monoclinic ZrO2 [P21/c], La on Zr's site next to Nb on Zr's site, charge +1, spin 1/2, about C1 symmetry, nucleus: O with 1 O at 2.10 Å and 4 Zr at 2.21 to 2.51 Å, with the most spin by r2SCAN on HSE06 geometries (remark: a lower, rearranged state exists; in a test radical the isotropic part was over 25% off the all-electron value) → ¹⁷O isotropic hyperfine coupling constant -93.8 MHz, A_dip(¹⁷O) (A∥ = A_iso + 2A_dip) -73.7 MHz
monoclinic HfO2, pair made of Hf-site Mg and Hf-site Zr, charge -1, spin 1/2, about C1 symmetry, nucleus: O with 3 Hf at 2.04 to 2.18 Å, 2.71 Å from the atom with the most spin by PBEsol on HSE06 geometries (remark: this charge is never the stable one) → ¹⁷O isotropic hyperfine coupling constant -7.45 MHz, A_dip(¹⁷O) (A∥ = A_iso + 2A_dip) -11.7 MHz, Voronoi spin population of the atom 0.074 electrons
α-Al2O3 [R-3c], pair made of Al-site Mg and O-site N, charge +1, spin 1/2, about C1 symmetry, nucleus: O with 4 Al at 1.83 to 2.00 Å, 2.44 Å from the atom with the most spin by hybrid DFT (HSE06) → ¹⁷O isotropic hyperfine coupling constant -6.79 MHz, A_dip(¹⁷O) (A∥ = A_iso + 2A_dip) -7.67 MHz, ¹⁷O quadrupolar coupling constant CQ 2.75 MHz, asymmetry parameter of the electric-field-gradient (EFG) tensor 0.17, Voronoi spin population of the atom 0.041 electrons, PAW-sphere s spin population of the atom 0.001 electrons